Simulation summary

[HSE06] MoBr4 in C2/m, -0.8% uniaxial strain along [001]: net magnetization = 0.2 μ_B/atom
[PET-OMat-S (machine-learned potential)] AuPd2CuSn2 in P3m1, +0.5% uniaxial strain along [1-100]: strain energy Es = -0.065 meV atom⁻¹, uniaxial stress (tension positive) = -0.222 GPa